[r²SCAN on HSE06 geometries] sapphire (Al2O3), Hf on the Al site adjacent to Ca on the Al site (Hf(Al)–Ca(Al)), charge +1, spin 1/2, about C1 symmetry, nucleus: Ca with 6 O at 2.06 to 2.41 Å, part of the defect, 4.07 Å from the atom with the most spin (remark: the isotropic part lacks core polarization): isotropic ⁴³Ca hyperfine coupling a = -10.2 MHz, anisotropic ⁴³Ca hyperfine constant b (A∥ = a + 2b) = -3.85 MHz